Simulation summary

Compound	Case	Method	Remark	Result
Si(110):H (1 H on each outermost Si)	recoil ejection of SiH from the surface, kick 50° from the outward normal at a random open azimuth to the group SiH as a whole, which has 3 Si-Si bonds to the surface and whose Si lies 1.22 Å below the highest atom, 1.25 nm² cell at 0 K, one trajectory after a recoil of 12.64 eV	r2SCAN molecular dynamics	-	potential energy gain after 91.21 fs 7.14 eV; potential energy gain after 120.83 fs 7.48 eV; potential energy gain after 155.54 fs 8.03 eV
initially bare W(110), then modified (added F: 10.6 per nm²)	recoil ejection of F from the surface, kick along the outward normal to the F atom, which has 2 F-W bonds to the surface and is outermost, 0.85 nm² cell at 0 K, one trajectory after a recoil of 5.636 eV	r2SCAN molecular dynamics	-	potential energy gain after 7.4 fs 1.23 eV; potential energy gain after 16.26 fs 2.83 eV; potential energy gain after 25.55 fs 3.80 eV; potential energy gain after 39.61 fs 4.40 eV; potential energy gain after 56.31 fs 4.57 eV
clean Cu(111) surface	one impact of a neutral 5 eV H atom, perpendicular impact on a slab at 0 K, lateral offsets of 0.71 and 1.90 Å from two uppermost Cu atoms, depth positive below the highest host atom and negative above	r2SCAN molecular dynamics	the total energy wasn't well conserved; one trajectory, not a mean; leaves out the loss to the electrons, which may be larger	potential energy gain after 59.7 fs 0.28 eV
initially bare TiN(100), then modified (added O: 1.4 per nm²)	recoil ejection of TiO from the surface, kick along the outward normal to the group TiO as a whole, which has 5 Ti-N bonds to the surface and whose Ti lies 1.66 Å below the highest atom, 0.71 nm² cell at 0 K, one trajectory after a recoil of 7.891 eV	r2SCAN molecular dynamics	-	potential energy gain after 167.54 fs 7.15 eV
clean Pt(111) surface	one impact of a neutral 6.8 eV Xe atom, incident axis tilted 45° from the surface normal, two top-layer Pt atoms 1.61 and 0.84 Å off axis, slab T = 0 K, depth from the top host atom (+ below, − above)	r2SCAN molecular dynamics	one trajectory, not a mean	potential energy gain after 1.3 fs -0.06 eV; potential energy gain after 24 fs -0.10 eV; potential energy gain after 44.4 fs -0.11 eV; potential energy gain after 64.9 fs -0.04 eV; potential energy gain after 85.6 fs 0.47 eV; potential energy gain after 108.6 fs 2.23 eV
bare monoclinic HfO2(-111)	one impact of a neutral 50 eV Ar atom, incident along the normal, aimed at a point 0.1 Å from the highest Hf atom, on a line that passes 1.69 Å from O at the top and 0.10 Å from Hf 0.9 Å below the top, slab at 0 K, depths below the host's highest atom, negative above it	r2SCAN molecular dynamics	the pseudopotentials make the closest collision's repulsion too high; one trajectory, not a mean	potential energy gain after 26.8 fs 15.54 eV; potential energy gain after 33.8 fs 4.19 eV; potential energy gain after 40.2 fs 5.94 eV; potential energy gain after 46.5 fs 7.92 eV; potential energy gain after 89 fs 17.69 eV; potential energy gain after 507.9 fs 8.25 eV
clean Si0.5Ge0.5(100) with the p(2×2) buckled-dimer reconstruction	one impact of a neutral 50 eV Ar atom, incident at 75° from the normal, on a line that passes 1.98 Å from Ge at the top and 1.95 Å from Si 0.9 Å below the top, slab at 0 K, depths below the host's highest atom, negative above it	r2SCAN molecular dynamics	one trajectory, not a mean	potential energy gain after 0.8 fs -0.02 eV; potential energy gain after 5 fs 0.06 eV; potential energy gain after 9.2 fs 0.41 eV; potential energy gain after 13.4 fs 1.39 eV; potential energy gain after 17.7 fs 2.76 eV; potential energy gain after 22 fs 3.09 eV
Cl/Mo(110) at a coverage of 3.6 atoms/nm²	recoil ejection of Cl from the surface, outermost Cl atom with 3 Cl-Mo bonds to the surface, 4.735 eV recoil along the outward surface normal, 0.84 nm² cell, 0 K, single trajectory	r2SCAN molecular dynamics	-	potential energy gain after 10.29 fs 0.62 eV; potential energy gain after 22.45 fs 1.67 eV; potential energy gain after 36.83 fs 2.56 eV; potential energy gain after 51.08 fs 3.13 eV; potential energy gain after 71.48 fs 3.59 eV; potential energy gain after 95.55 fs 3.85 eV
rearranged form of fluorinated β-Ga2O3(010), with terminal F and bridging F	recoil ejection of F from the surface, 5.731 eV primary knock-on atom F in the topmost position, 1 F–Ga bond to the slab, directed along the normal toward vacuum, 1.37 nm² cell, 0 K, one simulation	r2SCAN molecular dynamics	-	potential energy gain after 7.49 fs 1.75 eV; potential energy gain after 17.21 fs 3.55 eV; potential energy gain after 31 fs 4.51 eV; potential energy gain after 48.72 fs 5.01 eV; potential energy gain after 69.72 fs 5.26 eV
bare Ru(0001)	one impact of a neutral 15 eV Ar atom, incident along the normal, aimed at a point 0.1 Å from the middle of the widest gap between the top atoms, on a line that passes 1.46 Å from Ru at the top and 1.58 Å from Ru at the top, slab at 0 K, depths below the host's highest atom, negative above it	r2SCAN molecular dynamics	one trajectory, not a mean	potential energy gain after 177.7 fs 3.19 eV
monolayer of MoS2, then modified (added O: 0.7 per nm²)	recoil ejection of SO from the surface, kick along the outward normal to the group SO as a whole, which has 3 S-Mo bonds to the surface and whose S lies 1.47 Å below the highest atom, 1.40 nm² cell at 0 K, one trajectory after a recoil of 4.398 eV	r2SCAN molecular dynamics	-	potential energy gain after 14 fs 1.60 eV; potential energy gain after 34.02 fs 3.55 eV; potential energy gain after 91.02 fs 3.95 eV; potential energy gain after 151.01 fs 3.67 eV
NH2- and NH-containing a-Si3N4 in a rearranged atomic configuration	recoil ejection of Si from the surface, 1.16 nm² slab at 0 K, Si launched at 19.35 eV along the outward normal from 3.29 Å below the top atom, 4 bonds to substrate N, single run	r2SCAN molecular dynamics	a learned potential made the glass	potential energy gain after 4.81 fs 3.26 eV; potential energy gain after 10.4 fs 5.18 eV; potential energy gain after 16.51 fs 6.89 eV; potential energy gain after 21.97 fs 8.73 eV; potential energy gain after 29.17 fs 10.79 eV; potential energy gain after 37.57 fs 12.43 eV
clean Al(100) surface	recoil ejection of Al from the surface, kick 25° from the outward normal at a random open azimuth to the Al atom, which has 8 Al-Al bonds to the surface and is outermost, 1.27 nm² cell at 0 K, one trajectory after a recoil of 5.666 eV	r2SCAN molecular dynamics	-	potential energy gain after 77.48 fs 3.10 eV; potential energy gain after 95.29 fs 3.51 eV; potential energy gain after 117.26 fs 3.80 eV; potential energy gain after 145.65 fs 3.98 eV
fluorinated monoclinic ZrO2(001), with 7.5 bridging F per nm²	recoil ejection of F from the surface, outermost F atom with 2 F-Zr bonds to the surface, 8.43 eV recoil along the outward surface normal, 1.07 nm² cell, 0 K, single trajectory	r2SCAN molecular dynamics	the fragment may still share charge with the slab where its flight was stopped	potential energy gain after 5.94 fs 0.99 eV; potential energy gain after 12.47 fs 2.61 eV; potential energy gain after 18.62 fs 3.74 eV; potential energy gain after 27.01 fs 4.74 eV; potential energy gain after 36.57 fs 5.41 eV; potential energy gain after 45.35 fs 5.71 eV
α-quartz SiO2(0001) with 9.7 geminal silanols per nm²	recoil ejection of O from the surface, kick along the outward normal to the O atom, which has 2 O-Si bonds to the surface and lies 1.51 Å below the highest atom, 1.44 nm² cell at 0 K, one trajectory after a recoil of 12.93 eV	r2SCAN molecular dynamics	-	potential energy gain after 58.15 fs 10.77 eV; potential energy gain after 74.65 fs 10.14 eV; potential energy gain after 92.65 fs 10.70 eV
(0001) graphite surface	one impact of a neutral 5 eV Ar atom, incident axis tilted 60° from the surface normal, two top-layer C atoms 1.62 and 0.99 Å off axis, slab T = 0 K, depth from the top host atom (+ below, − above)	r2SCAN molecular dynamics	the total energy wasn't well conserved; one trajectory, not a mean	potential energy gain after 1.3 fs -0.03 eV; potential energy gain after 15.6 fs 0.01 eV; potential energy gain after 28.6 fs 0.14 eV; potential energy gain after 41.6 fs 0.48 eV; potential energy gain after 57.2 fs 0.96 eV; potential energy gain after 72.8 fs 1.01 eV